Crystal; Symmetry; Functional; Average nearest-neighbor distance around N (CN = 6) [Å]; Average nearest-neighbor distance around C (CN = 6) [Å]
Ti6Al3CN2; Cm; DFT-r2SCAN; 2.076; 2.094
Hf6Al3C2N; C2/m; DFT-r2SCAN; 2.253; 2.255